Simulation summary

At the MACE-MPA-0 (machine-learned potential) level, CrB-type YSi in Cmcm (-1.5% biaxial strain in the (100) plane) shows a lowest optical phonon at the zone centre (negative if imaginary) of 136.0 cm⁻¹.
At the GGA-PBEsol level, cubic NaSbSr in F-43m, #216 (remark: doubtful) shows a lowest optical phonon at the zone centre (negative if imaginary) of 126.6 cm⁻¹.
According to GGA-PBEsol, trigonal BaCo2F6 in P-31m, #162 (+2.4% strain applied along the [11-20] axis) has a lowest optical phonon at the zone centre (negative if imaginary) of 72.95 cm⁻¹.
According to GGA-PBEsol, tetragonal BeCa2N2 in I4/mmm, #139 has a lowest optical phonon at the zone centre (negative if imaginary) of 168.7 cm⁻¹, a mean lattice thermal conductivity at 300 K of 14.51 W/(m K), a lattice thermal conductivity across the c axis at 300 K of 15.67 W/(m K), a lattice thermal conductivity along the c axis at 300 K of 12.19 W/(m K) and a mean lattice thermal conductivity at 300 K with a single isotope of each element of 15.03 W/(m K).
At the MACE-MPA-0+D3(BJ) (machine-learned potential) level, InAlTe3 in P21/m (+2.4% shear strain between [010] and [001]) shows a lowest optical phonon at the zone centre (negative if imaginary) of 27.27 cm⁻¹.
At the rigid-ion Morse (force field) level, 2H delafossite AlCuO2 (+1.6% biaxial strain parallel to (10-10), zero out-of-plane strain) shows a lowest optical phonon at the zone centre (negative if imaginary) of -40.26 cm⁻¹.
At the r²SCAN level, rhombohedral Cd2S2Te3Zn3 in R3m, #160 shows a lowest optical phonon at the zone centre (negative if imaginary) of 25.12 cm⁻¹.
According to PET-MAD-S 1.6 (machine-learned potential), orthorhombic GeTaV in Fmmm, #69 has a lowest optical phonon at the zone centre (negative if imaginary) of 97.15 cm⁻¹.
At the GGA-PBEsol level, tetragonal LiPtZn in I4mm, #107 shows a lowest optical phonon at the zone centre (negative if imaginary) of 163.0 cm⁻¹.
According to GGA-PBEsol, KNaMg2As2 in P4mm has a lowest optical phonon at the zone centre (negative if imaginary) of 85.77 cm⁻¹.
According to GGA-PBEsol, monoclinic O8SSeTe2 in Cm, #8 (+3% biaxial strain parallel to (010), zero out-of-plane strain) has a lowest optical phonon at the zone centre (negative if imaginary) of -62.38 cm⁻¹, a mean electronic relative permittivity of 4.545 and a long-wavelength refractive index (mean over directions) of 2.132.
At the r²SCAN level, orthorhombic CaO6Pd2Sr in Amm2, #38 shows a lowest optical phonon at the zone centre (negative if imaginary) of 122.2 cm⁻¹.
According to HSE, hexagonal AuCrO2 in P6_3/mmc, #194 (remark: not the ground state) has a lowest optical phonon at the zone centre (negative if imaginary) of 58.72 cm⁻¹.
At the r²SCAN level, monoclinic O4WZn in P2/c, #13 ([010] axis strained by +2%, remaining dimensions unchanged) shows a lowest optical phonon at the zone centre (negative if imaginary) of 80.65 cm⁻¹.
According to GGA-PBEsol, orthorhombic Ga2N4PbZn in Pmm2, #25 has a lowest optical phonon at the zone centre (negative if imaginary) of 89.06 cm⁻¹, a mean lattice thermal conductivity at 300 K of 36.06 W/(m K) and a mean lattice thermal conductivity at 300 K with a single isotope of each element of 39.27 W/(m K).
According to HISS, NiSi2 in Fm-3m (-1.5% biaxial strain in the (110) plane) has a lowest optical phonon at the zone centre (negative if imaginary) of 321.2 cm⁻¹.
According to HSEsol, cubic Ba2P in Fm-3m, #225 has a lowest optical phonon at the zone centre (negative if imaginary) of 77.88 cm⁻¹.
At the HSE level, SnGeTiO6 in P312 shows a lowest optical phonon at the zone centre (negative if imaginary) of 115.3 cm⁻¹.
According to HSEsol, Zn4SSeTe2 in Cm has a lowest optical phonon at the zone centre (negative if imaginary) of 50.66 cm⁻¹.
According to GGA-PBEsol, tetragonal Cu3Sc3Se8Si in P-4, #81 ((001) biaxial strain, ε = -2.4%) has a lowest optical phonon at the zone centre (negative if imaginary) of 13.12 cm⁻¹.
According to GGA-PBEsol, LuMo2Si2 in I4/mmm has a lowest optical phonon at the zone centre (negative if imaginary) of -116.4 cm⁻¹.
According to PET-OMAD-S (machine-learned potential), orthorhombic Mg5Y in Cmmm, #65 (applied [001]–[100] shear of +3.6%) has a lowest optical phonon at the zone centre (negative if imaginary) of 134.4 cm⁻¹.
At the HSE level, rhombohedral CGaZr2 in R3m, #160 shows a lowest optical phonon at the zone centre (negative if imaginary) of 104.4 cm⁻¹.
According to r²SCAN, Mn2AlB2 MAB phase in Cmmm (+1% uniaxial strain along [100]) has a lowest optical phonon at the zone centre (negative if imaginary) of 225.7 cm⁻¹.